{"compound": "Al5As3Se3", "space_group": "Pmc21", "method": "HSE06 hybrid DFT", "computed energy band gap [eV]": 2.88}
{"compound": "Mg₂SnO₄", "space_group": "P4₁22", "method": "DD-r2SCANH with spin-orbit coupling", "computed energy band gap [eV]": 6.38}
{"compound": "Cu₇Se₄", "space_group": "I4₁", "method": "HSE06 hybrid DFT", "computed energy band gap [eV]": 0.00}
{"compound": "La2ThScNi3Cu", "space_group": "Pmm2", "method": "r2SCAN meta-GGA", "computed energy band gap [eV]": 0.00}